Task: estimate the DFT-HSE06 result for the V(Al)–Y(Al) pair in w-AlN (charge 0, spin 3/2, about Cs symmetry, nucleus: Al with 4 N at 1.87 to 1.89 Å, 1.89 Å from the atom with the most spin, mean of 2 alike) (remark: the isotropic part lacks core polarization).
Answer: isotropic component of the aluminum-27 hyperfine interaction -8.28 MHz and ²⁷Al anisotropic hyperfine constant b (A∥ = a + 2b) 0.41 MHz